Simulation summary

PW6B95-D3(BJ)//ωB97X-D3(BJ) predicts that the product complex of the gas-phase protolysis Ta(N(CH3)2)5 + HI → Ta(N(CH3)2)4I + HN(CH3)2 (singlet) (remark: not checked against measurements) has a ΔH(298 K) relative to separated reactants of -155.0 kJ/mol.

PBE0-D3(BJ)//ωB97X-D3(BJ) predicts that the product adduct in the gas-phase ligand-exchange reaction of NbCl5 with Ga(CH3)3 to give Nb(CH3)Cl4 and Ga(CH3)2Cl (total electron spin 0) (remark: not checked against measurements) has a ΔH(298 K) relative to separated reactants of -87.8 kJ/mol.

ωB97M-V//ωB97X-D3(BJ) predicts that the pre-reactive complex for gas-phase ligand exchange between HfHCl3 and AlH3 to form HfH2Cl2 and AlH2Cl (total electron spin 0) (remark: not checked against measurements) has a ΔH(298 K) relative to separated reactants of -146.9 kJ/mol.

ωB97M-V//ωB97X-D3(BJ) predicts that a ligand-exchange intermediate for RhCl(CO)2(g) + GeH4(g) → RhH(CO)2(g) + GeH3Cl(g) (spin singlet, Rh-Cl retained and Rh-H formed, other reacting bonds absent) (remark: not checked against measurements) has a ΔH(298 K) relative to separated reactants of -79.9 kJ/mol.

PW6B95-D3(BJ)//ωB97X-D3(BJ) gives the encounter complex in the gas-phase protolytic reaction of Ta(CH3O)3Cl2 with CH3OH yielding Ta(CH3O)4Cl and HCl (total electron spin 0) (remark: not checked against measurements) a ΔH(298 K) relative to separated reactants of -72.0 kJ/mol.

PW6B95-D3(BJ)//ωB97X-D3(BJ) gives the product-side complex in the gas-phase protolytic ligand exchange SiH3N(CH3)2 + H2O2 → SiH3OOH + HN(CH3)2 (total electron spin 0) (remark: not checked against measurements) a ΔH(298 K) relative to separated reactants of -71.0 kJ/mol.

r2SCAN-D4//ωB97X-D3(BJ) predicts that the reactant complex of the gas-phase abstraction Ir(MeCp)(chd) + F → Ir(cyclo[CH2CHCHCHCHCH])(MeCp) + HF (doublet; chd: 1,3-cyclohexadiene) (remark: not checked against measurements) has a ΔH(298 K) relative to separated reactants of -242.1 kJ/mol.

ωB97M-V//ωB97X-D3(BJ) gives the product complex of the gas-phase ligand exchange Pt(acac)2 + BCl3 → Pt(acac)Cl + BCl2OC(CH3)(CHC(CH3)(O)) (singlet; acac: acetylacetonate) (remark: not checked against measurements) a ΔH(298 K) relative to separated reactants of -142.1 kJ/mol.